DFT results

r2SCAN predicts that a Zn atom (bonded to 4 O and 1 H; to 4 O without the defect; 2.18 Å from the defect) at interstitial H (charge -1; as H on metal; nearest metals In at 1.9 Å, In at 2.0 Å, Zn at 2.2 Å, Ga at 3.2 Å and Zn at 3.3 Å) in a-InGaZnO$_4$ at a low density of 5.53 g/cm³ (remark: such values missed their lab check; a learned potential made the glass; usually not the lowest form at this charge) has a QCC C_Q for Zn-67 of -16.8 MHz and an EFG asymmetry parameter η of 0.81.